DFT results

With HSE12s, we obtain for the (010) surface of V5Si (Cmmm) (6.1 Å film) a N(E) within ~0.2 eV of E_F of 0.961 states/eV per atom.